The C_O–F_O center in bixbyite In₂O₃ (Ia3̄) (charge 0, spin 1/2, about C1 symmetry, nucleus: In with 5 O at 2.18 to 2.21 Å and 1 C at 2.33 Å, 2.33 Å from the atom with the most spin) was studied in r2SCAN on HSE06 geometries (remark: this charge is never the stable one), where its quadrupolar coupling constant CQ of ¹¹⁵In equals 148 MHz and its site spin magnetisation (Voronoi-cell integration) equals 0.051 electrons.